Computed values

Task: estimate the DFT-PBE result for Y₂Fe₁₂P₇ [P3̄].
Answer: net magnetic moment 0.26 μB per atom

Experiment gives BaTiO3 (P4mm) a band gap of 3.1 eV (single crystal).
Task: estimate the RPBE result for orthorhombic BaTiO₃.
Answer: theoretical band gap 2.23 eV